DFT results

Within r²SCAN, ZnCdAc2 (Fm-3m) is found to have a crystal density of 8.23 g cm⁻³, a ΔE vs. competing phases of 17 meV per atom, an energy of cohesion of 2.69 eV per atom and a density of states at the Fermi energy of 0.98 per eV per atom.

Lu7Y8CuO32 (P1) was studied in r²SCAN, where its crystal density equals 6.95 g cm⁻³, its ΔE vs. competing phases equals 56 meV per atom and its energy of cohesion equals 6.30 eV per atom.